At the rev-vdW-DF2//r²SCAN+rVV10 level, MoCl5 adsorbed on a full inhibitor layer of phenylphosphonic acid (bound by PhPO3H2 + OH* → PC6H6O3* + H2O; 3.4 per nm²), less one molecule per cell, on amorphous SiO2 surface with an OH density of 4.1 nm⁻² (1.45 nm² supercell) (remark: not checked against measurements; one patch of a glass that a learned potential made; the slab has a lower form) shows a molecular adsorption energy (negative if bound) of -1.55 eV.